Calculated properties

With r²SCAN+rVV10, we obtain for Sr2CaP4 [Fdd2] an rms vibrational amplitude of strontium along a single axis at T = 0 K of 0.043 Å, an rms vibrational amplitude of calcium along a single axis at T = 0 K of 0.057 Å and an rms vibrational amplitude of phosphorus along a single axis at T = 0 K of 0.053 Å.
With r²SCAN, we obtain for NaSr3RhO6 [R-3c] an rms vibrational amplitude of sodium along a single axis at T = 0 K of 0.059 Å, an rms vibrational amplitude of strontium along a single axis at T = 0 K of 0.039 Å, an rms vibrational amplitude of rhodium along a single axis at T = 0 K of 0.030 Å and an rms vibrational amplitude of oxygen along a single axis at T = 0 K of 0.058 Å.